Calculated properties

- TiF in R-3m, No. 166, at 1.5 GPa: HSE06+D3(BJ) computed VBM–CBM gap 0.00 eV